Compound & Symmetry & Functional & Volume [Å³ per atom] \\
\hline
MgMn$_2$O$_8$ & P$\bar{3}$m1 & r2SCAN+D3(BJ) & 13.6 \\